Calculated properties

ZrFeCo [Imma]
functional: r²SCAN+DMFT at 600 K with a fixed double counting
resistivity's change with a tenth of the assumed scattering rate: 39 %
paramagnet's electronic thermal conductivity at 600 K by DMFT: 15.7 W/(m K)

Zr2Fe7 [C2/m]
functional: r²SCAN+DMFT at 600 K with a fixed double counting
resistivity's change with a tenth of the assumed scattering rate: 7 %
paramagnet's electronic thermal conductivity at 600 K by DMFT: 14.6 W/(m K)